DFT results

The reaction [C4H10N]* + HfCl4 → Cl* + [C4H10N]HfCl3 at a full inhibitor layer of butylamine (bound by BuNH2 → C4H10N* + ½ H2; 6.1 per nm²), less one molecule per cell, on Cu (111), bare (cell footprint 1.48 nm², gas pressure set to 10 Pa) was studied in transition-state theory on optB88-vdW//r2SCAN+rVV10 (remark: not checked against measurements; with estimated vibrations), where its Arrhenius-form activation energy for release of the gaseous product from the surface at 250 °C equals 1.04 eV and its base-10 logarithm of the product desorption rate constant in s⁻¹ at 250 °C equals 8.9. The reaction Mo(CO)5* + H2 → MoH(CO)5* + H* (with that H on an atom that held the fragment) on TiN(111), with a full layer of O in the places of the next N, and H on one O in three, carrying the product of Mo(CO)6 → Mo(CO)5* + CO (0.93 nm² cell, gas at 10 Pa) was studied in transition-state theory on rev-vdW-DF2//r2SCAN+rVV10 (remark: not checked against measurements; other bonds change too; the precursor's own reaction is doubtful; the product can fall back, so it assumes a further step that takes 1 s; the saddle may be that of another motion; with estimated vibrations), where its log10 of the site-normalised net rate (s⁻¹) at 150 °C, parallel reactions not considered equals -14.0, its log10 of the site-normalised net rate (s⁻¹) at 250 °C, parallel reactions not considered equals -12.9, its log10 of the site-normalised net rate (s⁻¹) at 350 °C, parallel reactions not considered equals -12.1 and its log10 of the site-normalised net rate (s⁻¹) at 450 °C, parallel reactions not considered equals -11.6.